At the r2SCAN+SOC level, BaCa (No. 194) (using the BaSr cell parameters) shows a N(E) within ~0.2 eV of EF of 1.463 states/eV per atom and an avg. Fermi velocity vF of 2.555 10⁵ m/s.